Simulation summary

compound	case	method	remark	energy of the heaped or upright form less the flat-lying form [eV]
adsorbed Ag 4-mer on O-modified W(110) (2×1 adlayer, θ = 1/2, threefold-coordinated sites)	unreacted on the surface	PBEsol	the same calculation in r2SCAN+rVV10 missed its lab check; a larger cell may hold a lower, longer shape	-0.39